DFT results

Calculations on O vacancy in a-InGaZnO4 (quench rate 270 K/ps) (sample #1 (168 atoms), Fermi level at the CBM, relative to ½O2) with HSE06 (relaxed in HSE06) (remark: a learned potential made the glass; not checked against measurements; the highest saddle's energy is only estimated; corrected for the glass's own relaxation) yield a combined formation (lowest) and long-range migration energy, E_f + Eb, in the +2 charge state of 3.94 eV.